zinc tin telluride ZnSnTe₃ in R3m, #160, (112̄0) facet, 8.4 Å film by DFT (PBE) (remark: doubtful: it includes the strain energy of another functional's geometry) => surface energy per unit area -0.01 J/m2